Computed values

Q: What does SevenNet-0 (machine-learned potential) give for CaYPd4Al2 (space group P-6m2)?
A: The volume is 19.3 Å³ per atom.